- BaCaAg2Zn2 in P-3m1, (11-20) surface, 4.7 Å film: GGA-PBEsol E_vac − EF 3.23 eV
- NbIrB3 in Cmcm, (001) surface, 4.7 Å film: r²SCAN E_vac − EF 5.13 eV
- tetragonal YNi2Sb2 (100) in P4/nmm, film thickness 6.5 Å: r²SCAN E_vac − EF 4.17 eV
- Sc2InN in Cmcm, (001) surface, 11.2 Å film: BLYP E_vac − EF 3.05 eV
- MnRu5Ga4 in P4/mmm, (101) surface, 11.7 Å film: GGA-PBEsol E_vac − EF 4.19 eV
- rhombohedral Ba2PtGa (11-20) in R3m, film thickness 4.5 Å: GGA-PBEsol E_vac − EF 2.50 eV
- tetragonal La2InGa (110) in P4/mmm, film thickness 10.7 Å: GGA-PBEsol E_vac − EF 2.92 eV
- SrLa4Ag5, (110) thin film, thickness ~8 Å, Au replacing the outermost Ag atoms: optB88-vdW E_vac − EF 2.26 eV